DFT results

Crystal & Space group & Functional & Remark & Result \\
\hline
ordered Mg$_{0.5}$Zn$_{0.5}$O & #129 & r2SCAN meta-GGA & or more & hole effective mass in the heaviest direction 50 mₑ \\
ZnBeS$_2$ (zinc beryllium sulfide) & #31 & r2SCAN meta-GGA & or more & hole effective mass in the heaviest direction 50 mₑ \\
LiMgGaO$_3$ (lithium magnesium gallium oxide) & #36 & r2SCAN+rVV10 & or more & hole effective mass in the heaviest direction 50 mₑ \\
SnCd$_8$Mg$_7$Si$_{16}$P$_{32}$ & #3 & r2SCAN meta-GGA & - & hole effective mass in the heaviest direction 12.15 mₑ; splitting between the top two valence bands at the VBM 1.45 eV; smallest separation ΔE$_{min}$ to the next band for near-edge hole states 1.32 eV; energy separation between the VBM and the opposite-spin valence band edge 0.00 eV \\
ordered Sr$_8$AgZr$_{1.5}$Ti$_{5.5}$O$_{24}$ & #1 & r2SCAN meta-GGA & or more & hole effective mass in the heaviest direction 50 mₑ \\
Li$_3$Cu$_2$Al$_5$S$_{10}$ (lithium copper aluminum sulfide) & #33 & r2SCAN meta-GGA & or more & hole effective mass in the heaviest direction 50 mₑ \\
Ca$_3$Pb$_4$Se$_7$ (calcium lead selenide) & #146 & r2SCAN+rVV10 & - & hole effective mass in the heaviest direction 0.58 mₑ; splitting between the top two valence bands at the VBM 0.42 eV; smallest separation ΔE$_{min}$ to the next band for near-edge hole states 0.20 eV; energy separation between the VBM and the opposite-spin valence band edge 0.00 eV \\
K2SrTeI2 & Ibam & r2SCAN+rVV10 & or more & hole effective mass in the heaviest direction 50 mₑ \\
Sr7Sn23Sb2O32 & P1 & a calculation of effective masses (r2SCAN on HSE06's structure, without spin-orbit coupling) & or more & hole effective mass in the heaviest direction 50 mₑ \\
SrNdGaO$_4$ (strontium neodymium gallium oxide) & #33 & r2SCAN meta-GGA & or more & hole effective mass in the heaviest direction 50 mₑ \\
Ge$_3$Sb$_2$O$_9$ & #176 & r2SCAN meta-GGA & - & hole effective mass in the heaviest direction 2.46 mₑ; splitting between the top two valence bands at the VBM 0.55 eV; smallest separation ΔE$_{min}$ to the next band for near-edge hole states 0.34 eV; energy separation between the VBM and the opposite-spin valence band edge 0.00 eV \\
LiZnGa$_3$As$_4$ (lithium zinc gallium arsenide) & #111 & r2SCAN meta-GGA & - & hole effective mass in the heaviest direction 0.34 mₑ; splitting between the top two valence bands at the VBM 0.06 eV; smallest separation ΔE$_{min}$ to the next band for near-edge hole states 0.00 eV; energy separation between the VBM and the opposite-spin valence band edge 0.00 eV \\
Ca$_7$Ag$_{16}$CdTe$_{16}$ (calcium silver cadmium telluride) & #10 & r2SCAN meta-GGA & - & hole effective mass in the heaviest direction 0.70 mₑ; splitting between the top two valence bands at the VBM 0.01 eV; smallest separation ΔE$_{min}$ to the next band for near-edge hole states 0.00 eV; energy separation between the VBM and the opposite-spin valence band edge 0.00 eV \\
AlIn$_2$Mg$_3$P$_3$Se$_3$ & #31 & r2SCAN+rVV10 & - & hole effective mass in the heaviest direction 38.55 mₑ; splitting between the top two valence bands at the VBM 0.56 eV; smallest separation ΔE$_{min}$ to the next band for near-edge hole states 0.09 eV; energy separation between the VBM and the opposite-spin valence band edge 0.00 eV \\
Nb$_5$Ga$_{23}$BePO$_{48}$ & #8 & r2SCAN meta-GGA & or more & hole effective mass in the heaviest direction 50 mₑ \\
orthorhombic perovskite bismuth indate & #33 & r2SCAN meta-GGA & - & hole effective mass in the heaviest direction 4.06 mₑ; splitting between the top two valence bands at the VBM 0.00 eV; smallest separation ΔE$_{min}$ to the next band for near-edge hole states 0.00 eV; energy separation between the VBM and the opposite-spin valence band edge 0.00 eV \\